DFT results

[AM05] cubic CrCo7 (Fm-3m) (remark: doubtful): density of states within about 0.4 eV of the Fermi level = 1.285 states/eV per atom, spin polarisation near the Fermi level = -56.34 %, largest spin moment on one atom = 2.081 μB
[hybrid DFT (HSE06)] tetragonal SrCaGe (P4/nmm), point defect Y_Ca, 1 in 8 (remark: doubtful: a missing or small moment may come from starting with too little spin, or none): net spin moment of the cell = 0.000 μB, largest spin moment on one atom = 0.000 μB
[DFT (LDA)] K2CaBr4, (100) film, about 12 Å thick (on the ordered crystal's own axes): ionization energy = 6.30 eV
[DFT (r2SCAN)] VMo2RuCN (Imm2) (remark: doubtful: the cells may differ in a second way, such as a distortion that only some of them made, so their differences needn't come from the stated change): density of states within about 0.4 eV of the Fermi level = 0.564 states/eV per atom, energy of mixing from Mo3RuCN and V3RuCN in the Imm2 structure = 0.524 meV/atom